DFT results

BiSbIn2O6 (Pmn21) (-1% uniaxial strain along [001]) was studied in r²SCAN, where its lattice parameter a equals 8.100 Å, its b-axis lattice constant equals 6.130 Å, its lattice constant c equals 5.464 Å, its mass per unit volume equals 8.035 g cm⁻³, its average nearest-neighbour interatomic distance equals 2.107 Å and its smallest first-neighbour distance of bismuth equals 2.144 Å.